Simulation summary

C20H14N2 [P-1]
functional: r2SCAN+rVV10 shifted to the HSE06 gap
refractive index in the long-wavelength limit: 1.89
high-frequency dielectric constant ε∞: 3.57
real part of the complex refractive index at 589 nm: 1.97
long-wavelength birefringence: 0.673
birefringence at 589 nm: 0.801
Abbe number (νd): 13

C13H9BrN2 [P-1]
functional: r2SCAN+rVV10
C11: 19.3 GPa
C12: -0.5 GPa
C13: 3.7 GPa
C22: 69.1 GPa
C23: 5.6 GPa
C33: 26.4 GPa

Y2NiPt3Al2 [P3m1]
functional: r²SCAN
Re(ε) at 633 nm: -5.2
Im(ε) at 633 nm: 12

ScTi4Se8 [C2]
functional: r²SCAN
Sc 3d contribution to N(EF) in states per eV per Sc atom: 0.040
Ti 3d contribution to N(EF) in states per eV per Ti atom: 0.20
Se 4p contribution to N(EF) in states per eV per Se atom: 0.018

Sc2NiAg [P4/mmm]
functional: r²SCAN
average Bader charge of Sc: 1.52 e
average Bader charge of Ni: -1.51 e
average Bader charge of Ag: -1.54 e

CuAuZn6 [P-1]
functional: r²SCAN
C45: 6.4 GPa
C46: 5.8 GPa
C56: 4.2 GPa

c-zirconium(IV) oxide
functional: r2SCAN shifted to the HSE06 gap
E_onset (direct absorption, α = 10/μm): 5.57 eV
direct-transition absorption coefficient α(589 nm): 0.00 per μm
ideal solar cell efficiency η (thickness L = 0.5 μm, direct absorption): 0.0 %

MoNi6Al [P4/mmm]
functional: r²SCAN
Mo 4d contribution to N(EF) in states per eV per Mo atom: 2.01
Ni 3d contribution to N(EF) in states per eV per Ni atom: 0.62
Al 3p contribution to N(EF) in states per eV per Al atom: 0.41

La12Co5Bi [Immm]
functional: r²SCAN
magnetic polarization J: 0.006 T
spin polarisation P(EF): 3 %

MnCuZn2 [Fm-3m]
functional: r²SCAN
reflectance (λ = 450 nm): 30 %
reflectance (λ = 550 nm): 53 %
reflectance (λ = 633 nm): 71 %
reflectance (λ = 650 nm): 72 %

Ag4InGa2 [P1]
functional: r²SCAN
V/N: 18.3 A^3/atom

NaSbSeS [R3m]
functional: r²SCAN
first-neighbor distance r(Sb–S): 2.80 angstrom
first-neighbor distance r(Sb–Se): 2.87 angstrom
first-neighbor distance r(Na–S): 2.90 angstrom